Task: estimate the HISS + one-dimensional multiphonon theory with HSE06 coupling result for a nearest-neighbor P_Si–P_Si pair in beta-silicon nitride (total spin moment of 1 μB in the -1 charge state and 0 μB in the -2 charge state) (remark: it has rearranged away from the named sites; one charge is never the lowest (negative U); such values missed their lab check badly, and real capture can be far faster).
Answer: electron capture cross section by direct multiphonon emission at 300 K for the defect in charge state -1 3.2e-19 cm²

Task: estimate the r2SCAN result for Pca2₁ Hf₀.₇₅Zr₀.₂₅O₂ with 6.25% Sc on cation sites, compensated by vacancies on 1.56% of O sites (fully relaxed at zero stress, one Hf₂₃Zr₇Sc₂O₆₃ special quasirandom structure, uniform switching path that exchanges the polar and spacer layers) (remark: not checked against measurements).
Answer: end-point energy difference of the switching path (final minus initial) at fixed dopant arrangement 12.9 meV per formula unit and spontaneous polarization Ps (half the switched charge along c) 48.8 μC cm⁻²

Task: estimate the r2SCAN+rVV10 result for cation-deficient wurtzite ZnO with 6.25% of cation sites vacant to compensate Al on 12.5% of cation sites (fully relaxed, one Zn₃₉Al₆O₄₈ SQS, uniform switching through the layered hexagonal (P6_3/mmc) structure).
Answer: transition-state cell volume normalised by the number of cation sites 21.77 Å^3, transition-state c/a ratio 1.306 and theoretical E_gap (at the transition state) 1.6 eV

Q: What does PBEsol give for the band of the antisymmetric Ga-N stretch of N bonded to three Ga and Hf (mixed with the skeletal bend at Ga bonded to four N; the 3rd highest in wavenumber of 3 such; 3 modes per cell) at the reacting site after the step Hf(NMe2)4 → Hf(NMe2)3* + NMe2* on adsorbate-free GaN(10-10) (cell covering 1.0 square nanometres) (remark: the product may have lower forms)?
A: The ⟨d⟩ of the stretching bonds is 2.034 Å.